Crystal  Space group  Case  Theory  Surface formation energy [J/m²]
monoclinic NbI3Cl  C2/m  (20-3) face  r2SCAN+rVV10  0.16